Simulation summary

zinc-blende GaP (F-43m), interstitial Pt
functional: HSE06 hybrid DFT
Pt–P nearest-neighbour bond length for charge +2: 2.32 angstrom
Pt–P nearest-neighbour bond length for charge +1: 2.30 angstrom
Pt–P nearest-neighbour bond length for charge 0: 2.34 angstrom